At the HSE06 level, Y2RuPtZn (space group Imm2) shows a calculated band gap of 0.00 eV.